When Cr3MnB2 (Fmm2) is calculated with r²SCAN, the shear modulus is 188.7 GPa and the Young's modulus is 444 GPa.

We ran r²SCAN on the thorium chloride ThCl₄ (I4₁/amd) and found that its shear modulus is 19 GPa and its Young's modulus is 48 GPa.

We ran r²SCAN on CuPF6 (R-3) and found that its shear modulus is 5 GPa and its Young's modulus is 13 GPa.

We ran r²SCAN on NaBaTa2O6 (P4/mmm) and found that its shear modulus is 112 GPa and its Young's modulus is 284 GPa.

We ran PBE on the Re-Pt compound Re₃Pt (P6₃/mmc) and found that its shear modulus is 207.9 GPa and its Young's modulus is 515 GPa.

When the rhenium manganese boride Re₅MnB₂ (Amm2) is calculated with r²SCAN, the shear modulus is 168.2 GPa and the Young's modulus is 432 GPa.

When orthorhombic U is calculated with r²SCAN, the shear modulus is 122 GPa and the Young's modulus is 292 GPa. Experimentally, U (Cmcm) has a shear modulus of 73.5 GPa and a Young's modulus of 205 GPa (α, dynamic method).

When YIrGa (P-62m) is calculated with r²SCAN, the shear modulus is 40 GPa and the Young's modulus is 108 GPa.